First-principles data

r²SCAN with HSE06 band edges gives the N_O defect in AsBiCa2O6 in Cmc21 (4a position (0, 0.18, 0.76), optimal growth conditions for forming this defect) a formation energy ΔE_f with the Fermi level at the center of the bandgap of 2.56 eV.
HSE06 predicts that the (100) surface of KBi2CuS4 in Cmc21 (ending in KBi2CuS4 over KBi2CuS4, from the bulk band edges) has a VBM depth below vacuum of 5.1 eV.
r²SCAN with HSE06 band edges gives the V_Hf defect in Hf2N2S in P-3m1 a number of unpaired electrons per defect of charge -3 of 1 and a number of unpaired electrons per defect of charge -4 of 0.00.
r²SCAN with HSE06 band edges gives the Li_Zn defect in Cd2S3Zn in Imm2 (under the most favorable growth conditions for the defect) a formation energy ΔE_f with the Fermi level at the center of the bandgap of 0.28 eV.
r²SCAN+rVV10 predicts that the (40-1) facet of CrS6Ti2 in C2/m (S termination above Cr) has a vacuum work function of 6.1 eV.
HSE06 predicts that the (010) facet of CdO4Zn3 in Pmn21 (Zn2O2 termination above O, from the bulk band edges) has an electron affinity (EA) of 5.1 eV.
r²SCAN+U predicts that the (010) surface of SrMg2NiF8 in Cmmm (ending in F over F and SrMg2NiF4) has an E − E_VBM of occupied surface states of 0.12 eV, an energy of the lowest unoccupied surface state below the CBM of 0.89 eV and an average surface stress (f_xx + f_yy)/2 (positive in tension) of 0.3 N/m.
HSE06 predicts that a nearest-neighbor N_C–V_Si pair in 4H-silicon carbide (remark: N_C–v_Si can rearrange into a lower defect) has a charge-state transition level (+/0) referenced to the VBM of 0.02 eV, a charge-state transition level (+/0) under the CBM of 3.12 eV, a charge-state transition level (0/−) referenced to the VBM of 1.46 eV, a charge-state transition level (0/−) under the CBM of 1.68 eV, a charge-state transition level (−/2−) referenced to the VBM of 2.30 eV and a charge-state transition level (−/2−) under the CBM of 0.84 eV.
r²SCAN+U+rVV10 predicts that CrCsF6H2 in C2/c has an exfoliation energy of 11.1 meV/Å^2, an E_exf per atom of 32 meV per atom, an E_exf (lower-energy stacking) of 12.2 meV/Å^2 and an ionization potential of the 2D sheet of 7.63 eV.
r²SCAN with HSE06 band edges gives the Li_Sr defect in S3Sr2Zn in Pnma (4c site (0.24, 0.25, 0.96)) (remark: further charges may be stable) a number of unpaired electrons per defect of charge +1 of 0.00, a number of unpaired electrons per defect of charge 0 of 1 and a number of unpaired electrons per defect of charge -1 of 0.00.
HSE06 predicts that the (010) facet of Cd4STe3 in Pmm2 (CdTe termination above CdS, from the bulk band edges) has an electron affinity (EA) of 4.5 eV.
r²SCAN+rVV10 predicts that the (11-20) facet of As4Ga4HgSe in R3m (As4Ga4HgSe termination above As4Ga4HgSe) has a vertical relaxation of surface gallium (negative towards the centre of the slab) of -0.49 Å, a vertical relaxation of surface arsenic (negative towards the centre of the slab) of 0.20 Å, a vertical relaxation of surface mercury (negative towards the centre of the slab) of -0.24 Å and a vertical relaxation of surface selenium (negative towards the centre of the slab) of 0.51 Å.
r2SCAN gives the (100) facet of Nb5Ta4Zr in P4/mmm (ZrTa4 termination above 5 Nb) a vacuum work function of 3.5 eV.
r²SCAN+U gives LaO5Ti2 in Pmmn a Ti–O nearest-neighbor distance of 1.78 Å and a La–O nearest-neighbor distance of 2.49 Å.
r²SCAN with HSE06 band edges gives the Mg_Cu defect in Cu2SSiTe3Zn in Cm (under the most favorable growth conditions for the defect) an E_f(q = +1, E_F = E_VBM) of 0.77 eV, an E_f(q = 0, E_F = E_VBM) of 1.85 eV and an E_f(q = -1, E_F = E_VBM) of 3.56 eV.
r²SCAN+rVV10 predicts that the (11-1) facet of C12H16CaK2N12O16 in C2/m (H termination above O, from the bulk band edges) has a VBM depth below vacuum of 6.8 eV.
r²SCAN+rVV10 with HSE06 band edges predicts that Sn on In's site in CuMgInTe3 in Cm has a number of unpaired electrons per defect of charge +1 of 0.00, a number of unpaired electrons per defect of charge 0 of 1 and a number of unpaired electrons per defect of charge -1 of 0.00.
r2SCAN gives the neutral V_Pt defect in Fe2P-type GePt2 (Wyckoff 3f, x = 0.38, y = 0, z = 0, platinum-rich growth conditions) (remark: Another defect let the crystal relax to a form that is 11 meV per atom lower, so the crystal is unstable at 0 K, and these numbers are for the undistorted form) an unrelaxed defect formation energy of 0.44 eV and a ΔM_tot of 0.0 Bohr magnetons.
r2SCAN predicts that the (103) facet of H2O5Sr3V2 in Immm (half a layer of O termination above Sr) has an E − E_VBM of occupied surface states of 0.24 eV and an average surface stress (f_xx + f_yy)/2 (positive in tension) of 0.9 N/m.
r²SCAN with HSE06 band edges gives the V_Sc defect in Sc2TeO6 (scandium tellurate) in P42/mnm (remark: further charges may be stable) a PL FWHM (300 K, electron capture, initial charge -2) of 0.71 eV.
r2SCAN gives the (100) facet of EuHg in Pm-3m (half a layer of Hg termination above Eu) a vacuum work function of 3.5 eV.
r²SCAN with HSE06 band edges predicts that the Ba_La defect in Ba2LaO6Ta in P21/c (remark: further charges may be stable) has a number of unpaired electrons per defect of charge +1 of 0.00, a number of unpaired electrons per defect of charge 0 of 1 and a number of unpaired electrons per defect of charge -1 of 0.00.
r2SCAN predicts that the (001) facet of MoRu3 in Pmmn (2 Ru termination above MoRu) has a vacuum work function of 4.7 eV.
r²SCAN with HSE06 band edges gives the In_Cu defect in CuHg2InS4 in Pmn21 (under the most favorable growth conditions for the defect) (remark: further charges may be stable) a formation energy ΔE_f with the Fermi level at the center of the bandgap of -0.14 eV.
r2SCAN gives the (10-10) surface of CaNi2Si in P63/mmc (ending in 2 Si over CaNi2 and, on the other side, ending in CaNi2 over CaNi2) a surface energy averaged over both terminations of 1.78 J/m^2 and a mean tensile surface stress averaged over in-plane directions of -0.1 N/m.
r²SCAN with HSE06 band edges gives Y vacancy in CaY2ZrO6 in R3 (site 3a at 0 0 0.72) a charge-state transition level (+/0) referenced to the VBM of 1.10 eV, a charge-state transition level (+/0) under the CBM of 5.13 eV, a charge-state transition level (2−/3−) referenced to the VBM of 1.92 eV and a charge-state transition level (2−/3−) under the CBM of 4.31 eV.
r²SCAN with HSE06 band edges predicts that the As_i defect in TiAs2O7 (titanium pyroarsenate) in C2/c (remark: further charges may be stable) has a charge-state transition level (5+/3+) referenced to the VBM of 1.41 eV, a charge-state transition level (5+/3+) under the CBM of 3.17 eV, a charge-state transition level (3+/+) referenced to the VBM of 2.87 eV and a charge-state transition level (3+/+) under the CBM of 1.71 eV.
r2SCAN predicts that the (101) facet of Co3La2NiP4 in P-4m2 (0.5 La (out of 2 La) termination above NiP and, on the other side, 1.5 La (out of 2 La) termination above CoP) has a surface energy averaged over both terminations of 1.46 J/m^2 and a mean tensile surface stress averaged over in-plane directions of 1.7 N/m.
r2SCAN predicts that the (010) facet of Mn5Si in Cmmm (Mn termination above Si) has a vacuum work function of 3.8 eV.
r2SCAN predicts that Al and Pd on each other's sites in Pd5Al3 in Pbam (charge: 0) has a total energy change on exchanging the positions of two nearby atoms of 1.20 eV.
HSE06 gives GeP (germanium phosphide) in P-3m1 a theoretical monolayer band gap of 2.07 eV.
r2SCAN predicts that the neutral V_O defect in B6O16Si2Sr3 in P-1 (2i site at (0.29, 0.98, 0.68), O-rich conditions) has an unrelaxed defect formation energy of 6.69 eV and a ΔM_tot of 0.0 Bohr magnetons.